Task: estimate the DFT (r2SCAN) result for Sr7Pd4O15 in Pc.
Answer: electron mass (along c) 3.8 m_e and electron mass (along b) 4.8 m_e